Calculated properties

| crystal | case | functional | remark | net Ir growth per cycle (100 °C) [atoms/nm²] |
|---|---|---|---|---|
| thermal ALD of iridium films on Ir(211) from Ir(CH2CHCH2)3, with NH3 as the second reactant | doses: 10 Pa for 2 s then 100 Pa for 10 s, with 5 s purges | a mean-field microkinetic model on r²SCAN+rVV10//rev-vdW-DF2 (worse than guessing on published processes) | this model missed its lab check; every site acts as a step edge in the model; the precursor already loosens a ligand as it lands; the model has no sink for the precursor's carbon, so any that stays limits growth; unlimited, CVD-like growth from an endless supply of gas, with solid C favoured | 13 |